{"compound": "indium zinc oxide (amorphous, 1 In per 5 Zn)", "system": "Zn atom (bonded to 4 O; 3.73 Å from the defect) at an O vacancy holding one H (charge +1; as H on metal; the missing O was bonded to 4 Zn; nearest metals Zn at 1.9 Å, Zn at 2.0 Å, Zn at 2.0 Å, Zn at 2.6 Å and In at 3.0 Å)", "method": "r²SCAN", "remark": "such values missed their lab check; a learned potential made the glass", "C_Q(⁶⁷Zn) [MHz]": 15.5, "asymmetry ηQ of the quadrupole coupling tensor": 0.82}
{"compound": "InGaZnO4", "space_group": "P2/m", "system": "nearest-neighbor Li_Zn–Al_Ga pair, cation-ordered structure, total magnetic moment 1 μB for q = 0 and 0 μB for q = -1", "method": "HSE", "remark": "the pair isn't bound at some charges; such energies were too low in their lab check", "vertical emission energy for radiative capture of an electron by the defect in charge state 0 [eV]": 1.32, "vertical photoionization energy for hole emission from charge state 0 [eV]": 1.70}
{"compound": "beta-Ga2O3", "space_group": "C2/m", "system": "Tc on Ga's site, charge +2, spin 1, on the Ga site with 6 O at a mean 2.00 Å, about C1 symmetry, nucleus: Tc with 6 O at 1.84 to 2.05 Å, part of the defect and with the most spin", "method": "r²SCAN on HSE06 geometries", "remark": "not checked against measurements", "⁹⁹Tc quadrupole coupling χ = eQV_zz/h [MHz]": 33.6}
{"compound": "transition state of the gas-phase reaction MoCp2 + Si(OH)(OSiH3)3 → MoH(OSi(OSiH3)3)Cp2", "system": "singlet path; second reactant: a molecular model of a lone silanol; surface modeled: silica", "method": "ωB97X-D3(BJ)", "d(H–O) of the breaking bond [Å]": 1.19, "Mayer bond order (MBO) of the H–O bond being broken": 0.43, "bond-forming Mo···H distance [Å]": 1.81, "MBO of the forming Mo–H bond": 0.43, "bond-forming Mo···O distance [Å]": 2.22, "MBO of the forming Mo–O bond": 0.26}
{"compound": "amorphous SiO2 with a surface F coverage of 4.1 nm⁻²", "system": "etch step (*O)SiF3 + COF2(g) → *OCOF + SiF4(g) (COF2 breaking the last Si-O back bond; once the site has reacted with 2 HF), initial d(Si-F) = 1.56, 1.57, 1.57 Å and d(Si-O) = 1.60 Å at the reacting Si, 1.60 Å bond broken, cell area 1.45 nm²", "method": "transition-state theory on r²SCAN+rVV10", "remark": "this method missed its lab check on barriers; one patch of a glass that a learned potential made; one site of one small amorphous model; the surface is metastable, as it has a lower form", "log10 of the reaction rate per free site in s⁻¹ from the gas phase at 1 Torr and 25 °C": -31.5, "log10 of the reaction rate per free site in s⁻¹ from the gas phase at 1 Torr and 250 °C": -18.2, "log10 of the reaction rate per free site in s⁻¹ from the gas phase at 1 Torr and 600 °C": -11.0, "log₁₀ of the surface reaction rate constant k (s⁻¹) from the adsorbed state at 25 °C": -25.9, "log₁₀ of the surface reaction rate constant k (s⁻¹) from the adsorbed state at 250 °C": -10.5, "log₁₀ of the surface reaction rate constant k (s⁻¹) from the adsorbed state at 600 °C": -2.3}
{"compound": "adsorbate-free β-Si3N4(10-10)", "system": "reacted BCl3 (split into BCl2 (on N) and Cl (on Si)), areal coverage of 0.76 per square nanometer", "method": "r²SCAN on r²SCAN+rVV10 geometries", "remark": "other products may be lower", "ΔE_vac relative to the adsorbate-free surface [eV]": 0.10}
{"compound": "Ti2AlN", "space_group": "P63/mmc", "system": "Os_Al", "method": "r²SCAN", "remark": "not checked against measurements", "heat of solution of osmium (references: bulk Os and bulk Al) [eV]": 0.64}
{"compound": "SiHCl* → SiCl* + H* on Si-precovered Co/Si-terminated CoSi(100) (13.7 Si/nm²)", "system": "A = 1.17 nm²", "method": "r²SCAN+rVV10//rev-vdW-DF2", "remark": "the same calculation in rev-vdW-DF2 missed its lab check on clean surfaces' barriers; the surface itself rearranges; the slab's lower magnetic state isn't used", "activation barrier relative to the adsorbed reactant [eV]": 0.53, "reverse Ea relative to isolated adsorbed products [eV]": 1.22, "ΔETS relative to the clean surface (gas-phase reference for both) [eV]": 0.96}